Computed values

Formula  Symmetry  System  Method  Remark  Result
elementary step PFO* + * → PO* + F* on Ir(111)  -  -  harmonic transition-state theory on RPBE//rev-vdW-DF2  -  log10 of the forward rate constant in s⁻¹ (200 °C) 3.6; log10 of the forward rate constant in s⁻¹ (300 °C) 5.4; log10 of the forward rate constant in s⁻¹ (400 °C) 6.6; log10 of the backward rate constant in s⁻¹ (300 °C, per site at unit coverages) 8.7
ZrO<sub>2</sub> (Pca2₁)  -  stress-free, lowest unconstrained path found for polarization reversal in 32 formula units  DFT (r2SCAN)  not checked against measurements; its saddle is one of uniform reversal  switching barrier 40.8 meV per formula unit
cubic BN  F-43m, No. 216  Ru<sub>B</sub> center, 1E20 defects/cc, defect charge +1, free-carrier scattering off  PBEsol (partly with r2SCAN force constants) + T-matrix and Boltzmann transport  the same calculation in r2SCAN missed its lab check on dopants that give free carriers; the defect's scattering is probably a little low; from a small supercell, whose images affect the defect strongly  mean phonon-defect scattering rate (3 THz) 3.9 ns⁻¹; mean phonon-defect scattering rate (4 THz) 58 ns⁻¹; mean phonon-defect scattering rate (6 THz) 120 ns⁻¹; mean phonon-defect scattering rate (8 THz) 45 ns⁻¹; mean phonon-defect scattering rate (12 THz) 54 ns⁻¹; mean phonon-defect scattering rate (16 THz) 97 ns⁻¹
reaction Ti(N(CH3)2)2(Cp)* → Ti(N(CH3)2)(Cp)* + N(CH3)2* on N/Ti-terminated TiN(100)  -  -  rev-vdW-DF2  this method missed its lab check  activation barrier from the adsorbed reactant 1.32 eV
elementary step AlH<sub>2</sub>(acac)* → AlH<sub>2</sub>* + acac* over the Mo(110) slab  -  acac: acetylacetonate  harmonic transition-state theory on RPBE//rev-vdW-DF2  DFT didn't follow the whole path  log10 of the forward rate constant in s⁻¹ (200 °C) 10.4; log10 of the forward rate constant in s⁻¹ (300 °C) 10.9; log10 of the forward rate constant in s⁻¹ (400 °C) 11.2; log10 of the backward rate constant in s⁻¹ (300 °C, per site at unit coverages) 9.7; log10 of the reaction probability per collision from the gas (300 °C) 0.0
polar orthorhombic (Pca21) HfO2 with Ga on 12.5% of the cation sites and Ta on 12.5% of the cation sites  -  stress-free, one quasi-random Hf24Ga4Ta4O64 cell, uniform polarization reversal through the tetragonal structure  DFT (LDA)  the same calculation in r2SCAN+rVV10 missed its lab check; the tetragonal structure is distorted; real films switch at far lower fields  intrinsic coercive field from the path's steepest slope (forward) 9.4 MV/cm; intrinsic coercive field from the path's steepest slope (backward) 11.4 MV/cm
HfF<sub>4</sub> (-111)  -  ligand transfer F* + Hhfac → hfac* + HF, which hands hfac to a top Hf atom (originally bonded to 6 F), A = 1.78 nm² per surface cell  ωB97M-V//r2SCAN+rVV10  r2SCAN+rVV10 missed its lab check on barriers  activation barrier (from the adsorbed state) 0.79 eV; transition-state energy (relative to the separated reactants) -0.34 eV; reverse barrier (from the adsorbed products) 0.83 eV; overall barrier (largest rise from any state to a later one, desorption included) 0.79 eV
the reaction Cu(C2H5)* → Cu(C2H4)* + H* on Cu(111)  -  -  RPBE//rev-vdW-DF2  this method puts whole depositions too far uphill  reaction energy (each species adsorbed separately) -0.05 eV
tetragonal SrIn<sub>4</sub>  I4/mmm, No. 139  DFT-r2SCAN optimised crystal structure  r2SCAN + SOC  -  mean Fermi velocity 9.92 ×10⁵ m/s
NH<sub>2</sub>/NH-terminated β-Si<sub>3</sub>N<sub>4</sub>(0001) (6.0 NH<sub>2</sub> nm⁻², 6.0 NH nm⁻²)  -  band of the rock of CH3 bonded to N (the 2nd highest in wavenumber of 4 such; one mode per cell) at the reacting site after the step N-H* + SiMe2(NMe2)2 → N-SiMe2(NMe2)* + HNMe2, A<sub>cell</sub> = 1.5 nm²  DFT (PBEsol)  such values missed their lab check in r2SCAN+rVV10; the product may have lower forms  harmonic wavenumber 1117 cm-1
the reaction CH3C(C)CH* + O* → CH2C(C)CH* + OH* on Ru(10-15)  -  -  harmonic transition-state theory on r2SCAN+rVV10//rev-vdW-DF2  the same calculation in rev-vdW-DF2 missed its lab check on barriers  log10 of the forward rate constant in s⁻¹ (200 °C, per site at unit coverages) -2.7; log10 of the forward rate constant in s⁻¹ (300 °C, per site at unit coverages) -0.1; log10 of the forward rate constant in s⁻¹ (400 °C, per site at unit coverages) 1.8; log10 of the backward rate constant in s⁻¹ (300 °C, per site at unit coverages) 5.5
rhombohedral In<sub>3</sub>Te<sub>4</sub>  R-3m, No. 166  DFT-r2SCAN optimised crystal structure  PBEsol + Boltzmann transport with a constant mean free path  the same calculation in r2SCAN missed its lab check; without dispersion, so weakly bound layers or chains may lie too far apart; so anisotropic that a polycrystal's value can lie far from the mean  ordinary weak-field Hall coefficient at 295 K (negative if electron-like) (field along a) -28.3 ×10⁻¹⁰ m³/C; ordinary weak-field Hall coefficient at 295 K (negative if electron-like) (field along c) -14.6 ×10⁻¹⁰ m³/C; ordinary weak-field Hall coefficient at 295 K (negative if electron-like) (averaged over directions) -23.7 ×10⁻¹⁰ m³/C
gaseous SiH3OCH(CH2N(CH3)2)(CH3)  -  10 Pa in N<sub>2</sub> diluent (100 Pa)  unimolecular rate theory on ωB97M(2)//PBE0-D3(BJ)  the same calculation in ωB97M-V missed its lab check on main-group rates; faster routes may be missing  log10 of an upper bound on the total one-step unimolecular decomposition rate in s⁻¹ (100 °C) -23.3; log10 of an upper bound on the total one-step unimolecular decomposition rate in s⁻¹ (200 °C) -15.3; log10 of an upper bound on the total one-step unimolecular decomposition rate in s⁻¹ (300 °C) -9.1; log10 of an upper bound on the total one-step unimolecular decomposition rate in s⁻¹ (400 °C) -4.6; temperature at which an upper bound on the total one-step unimolecular decomposition rate reaches 0.01 s⁻¹ 470 °C
amorphous InGaZnO4 of low density (5.53 g/cm³)  -  Zn atom (bonded to 5 O at 1.91 to 2.43 Å), defect-free, quenched sample 7  HSE06 on r2SCAN geometries  such values missed their lab check; a learned potential made the glass; the sign means little, as η is near 1  quadrupole coupling C_Q of ⁶⁷Zn -27.8 MHz
amorphous In-Zn-O with In:Zn = 1:3  -  In atom (neighbours O at 2.03, 2.08, 2.09 and 2.11 Å; nearest metal Zn at 2.98 Å; 2.65 Å from the defect) at interstitial H (charge 0; as H on metal; nearest metals Zn at 1.7 Å, Zn at 1.9 Å, In at 2.1 Å, In at 2.7 Å and Zn at 3.1 Å)  HSE06 on r2SCAN geometries  a learned potential made the glass; the structure isn't a minimum in HSE06; this method's Ga and In couplings were 30 to 70% too small in two measured radicals; the isotropic part lacks core polarization; this form is never the stable one in HSE06  isotropic ¹¹⁵In hyperfine coupling -57.8 MHz; principal ¹¹⁵In hyperfine value (smallest in size) -55.9 MHz; principal ¹¹⁵In hyperfine value (middle in size) -57.8 MHz; principal ¹¹⁵In hyperfine value (largest in size) -59.6 MHz
a-SiO<sub>2</sub> with an OH site density of 4.1 sites/nm²  -  bis(ethylcyclopentadienyl)ruthenium adsorbed on a full inhibitor layer of 1,2,4-triazole (bound by triazole + OH* → C2H2N3* + H2O; 3.4 per nm²), slab cell with a surface area of 1.45 nm²  r2SCAN+rVV10  not checked against measurements; one patch of a glass that a learned potential made; the slab has a lower form  molecular adsorption energy (negative if bound) -0.79 eV
Al(CH<sub>3</sub>)_ads + H_ads → Al_ads + CH<sub>4</sub>_ads on the (211) surface of rhodium  -  -  r2SCAN+rVV10//rev-vdW-DF2  the same calculation in rev-vdW-DF2 missed its lab check; the slab's lower magnetic state isn't used  activation barrier from the separately adsorbed reactants 1.24 eV
the reaction SiClI3* → SiI3* + Cl* on Si-terminated PtSi(011) (axes b < a < c)  -  -  harmonic transition-state theory on r2SCAN+rVV10//rev-vdW-DF2  the same calculation in rev-vdW-DF2 missed its lab check on barriers; a pose with a barely broken bond is lower; the path may rise further; it probably has a faster way to split; only an estimate, as no saddle converged  log10 of the forward rate constant in s⁻¹ (200 °C) 12.5; log10 of the forward rate constant in s⁻¹ (300 °C) 12.6; log10 of the forward rate constant in s⁻¹ (400 °C) 12.6; log10 of the backward rate constant in s⁻¹ (300 °C, per site at unit coverages) -3.7
Si  -  O<sub>i</sub>-Se<sub>Si</sub>, total magnetic moment 1 μB for q = +1 and 0 μB for q = 0  DD-r2SCAN  -  transition level above valence band (+1/0) 0.92 eV; transition level below conduction band (+1/0) 0.23 eV
gas-phase dissociation GaH2Me⁻ → GaHMe⁻ + H  -  -  ωB97M-V//ωB97X-D3(BJ)  not checked against measurements  dissociation energy at 0 K 2.43 eV
gaseous ZrH2  -  name: zirconium dihydride  ωB97X-D3(BJ)  -  Hirshfeld charge on the Zr atom 0.42 e; Hirshfeld charge on each H atom -0.21 e; Hirshfeld spin population on the Zr atom 1.98; Hirshfeld spin population on each H atom 0.01
cubic PdAl  P2<sub>1</sub>3, No. 198  Pd<sub>Al</sub> center  PBEsol + defect scattering theory  not checked against measurements  residual resistivity in the dilute limit 43.7 μΩ cm per at.%
amorphous In-Zn-O with In:Zn = 5:1  -  O atom (bonded to 3 In; 2.98 Å from the defect) at interstitial H (charge +1; as a hydroxyl; nearest metals In at 2.5 Å, In at 2.7 Å, In at 2.8 Å, In at 2.8 Å and In at 2.9 Å)  HSE06 on r2SCAN geometries  such values missed their lab check; a learned potential made the glass  quadrupole coupling C_Q of ¹⁷O 3.52 MHz
a Si dangling bond (backed by three Si) near the interface of HfO2/SiO2 on Si(001)  -  0.6 Å into the Si from interface 4, the lower (001) face of Si against SiO2, total charge 0, reaction: Si-H → bare Si + H on a nearby anion  HISS  one path at one site in one model; the products have a lower arrangement; the same calculation in HSE06 missed its lab check  reverse barrier 0.16 eV; reaction energy (final less initial state) 2.27 eV
amorphous phase of In-Ga-Zn-O with 2:1:1 cation stoichiometry  -  O atom (bonded to 3 In and 1 Zn at 1.97 to 2.37 Å), quenched, defect-free, sample ID 3  LAK on r2SCAN geometries  such values missed their lab check; a learned potential made the glass  quadrupole coupling C_Q of ¹⁷O 2.23 MHz
1H-TaS<sub>2</sub> monolayer, free-standing, with one top-side S point vacancy and one Ga atom  -  -  rev-vdW-DF2  not checked against measurements  barrier to pass through the sheet from where it lands (from above) 3.35 eV; barrier to pass through the sheet from where it lands (from below) 3.54 eV
amorphous In-Ga-O with In:Ga = 1:2  -  14 O atoms (those within 4 Å of the defect) at an O vacancy (charge +2; the missing O was bonded to 2 In and 1 Ga; nearest metals Ga at 2.1 Å, In at 2.4 Å, In at 2.7 Å, Ga at 3.0 Å and Ga at 3.4 Å)  DFT (r2SCAN)  not checked against measurements; a learned potential made the glass; without the cell's charged background, about 0.2 eV higher per unit of positive charge  mean initial-state O 1s binding-energy shift (relative to the same atoms without the defect) 0.33 eV
the reaction H2O* → OH* + H* on Sc/Si-terminated ScSi(010) (axes c < a < b)  -  -  harmonic transition-state theory on r2SCAN+rVV10//rev-vdW-DF2  the same calculation in rev-vdW-DF2 missed its lab check on barriers  log10 of the forward rate constant in s⁻¹ (200 °C) 8.3; log10 of the forward rate constant in s⁻¹ (300 °C) 9.0; log10 of the forward rate constant in s⁻¹ (400 °C) 9.6; log10 of the backward rate constant in s⁻¹ (300 °C, per site at unit coverages) -3.2; log10 of the reaction probability per collision from the gas (300 °C) 0.0
gas-phase ion-pair formation e⁻ + NiMe → Ni⁺ + CH3⁻ + e⁻  -  -  B2GP-PLYP-D3(BJ)//ωB97X-D3(BJ)  not checked against measurements; the double hybrid and the other functionals disagree; spin-contaminated  thermochemical threshold energy at 0 K 9.33 eV
a-WO<sub>3</sub> with 4.1 OH/nm² (W native oxide model)  -  reaction O-H* + Hf(NMe2)4 → O-Hf(NMe2)3* + HNMe2 (Hf(NMe2)4 = tetrakis(dimethylamido)hafnium) at a full inhibitor layer of (dimethylamino)trimethylsilane (bound by SiMe3(NMe2) + H* → SiC3H9* + C2H7N; 2.7 per nm²), slab cell with a surface area of 1.46 nm²  optB88-vdW//r2SCAN+rVV10  not checked against measurements; a surface atom is drawn up, over an unknown barrier; from a constrained structure, not a true saddle; one patch of a glass that a learned potential made; the true top may be higher  transition-state energy (relative to the separated reactants) 2.26 eV; activation barrier (from the adsorbed state) 3.18 eV; shift of the transition-state energy by the inhibitor (inhibited less uninhibited surface, each at its best site) 3.72 eV
S replacing W at the (211) twin in C11b-structured WSi<sub>2</sub>  -  energetically preferred site, 0.85 nm² of boundary area per solute atom  DFT (r2SCAN)  -  shortest S-Si distance from the solute 2.21 Å; shortest S-W distance from the solute 2.49 Å; Bader charge of the S solute -1.31 e; Voronoi volume of the S solute 15.7 Å³
amorphous In-Ga-Zn oxide (In:Ga:Zn = 1:1:4)  -  Zn atom (bonded to 4 O; 3.93 Å from the defect) at an O vacancy holding one H (charge -1; as H on metal; the missing O was bonded to 4 Zn; nearest metals Zn at 1.5 Å, Zn at 1.7 Å, In at 2.1 Å, Zn at 2.7 Å and Zn at 3.3 Å)  LAK on r2SCAN geometries  such values missed their lab check; a learned potential made the glass; it may ionize in a larger cell; metals trap two of the electrons, and in HSE06 such forms are almost never as stable as charge +1  quadrupole coupling C_Q of ⁶⁷Zn 17.1 MHz